Computed values

compound	space group	case	functional	remark	result
CsUAuTe3	Cmcm	+1.2% biaxial strain in the (010) plane	HSEsol	-	magnetic moment 0.33 μB per atom
Ga₅Al₂As₄Bi₃	R3m, No. 160	on the lattice of Ga5Al2As4Sb3	DFT (r2SCAN)	-	mean distance to the nearest neighbour 2.497 Å; mean distance from the Bi site to its 4 nearest neighbours 2.639 Å
SnWSe₄ (tin tungsten selenide)	C2/m, No. 12	-	DFT (LDA)	doubtful: it includes the strain energy of another functional's geometry	formation energy -0.26 eV per atom
Ga4N3P	Amm2	-	GFN1-xTB (tight binding)	-	elastic Debye temperature 398.6 K
RbKHgSb (rubidium potassium mercury antimonide)	F4̄3m, No. 216	-	LAK	-	density of states within about 0.2 eV of the Fermi level 0.561 states/eV per atom; mean Fermi velocity 3.451 10⁵ m/s
Mn-Ag compound Mn₃Ag₁₁	C2/m, No. 12	-	SevenNet-l3i5 (machine-learned potential)	-	volume 17.5 Å³ per atom
GdC₂ (gadolinium carbide)	C2/c, No. 15	-	PBEsol+U	-	density of states within about 0.2 eV of the Fermi level 0.259 states/eV per atom; spin polarisation near the Fermi level -1.07 %; largest spin moment on one atom 6.868 μB
O1-NiO₂	-	+0.8% uniaxial strain along [1-100]	PET-OMAD-S+D3(BJ) (machine-learned potential)	-	volume 9.7 Å³ per atom
Ge₃Si₂C₃	P6̄m2, No. 187	-	DFT (LDA)	doubtful: it includes the strain energy of another functional's geometry	formation energy 1.28 eV per atom
Ru-Pd compound RuPd₈	I4/mmm, No. 139	-	DFT (LDA)	-	magnetic moment 0.21 μB per atom
Ge2H4O2SSe	Pc	at 2 GPa	r2SCAN+D3(BJ)-ATM	-	volume 13.2 Å³ per atom
AlTi₄GeC₂	P6̄m2, No. 187	-	PET-OMat-S (machine-learned potential)	-	bulk modulus 143 GPa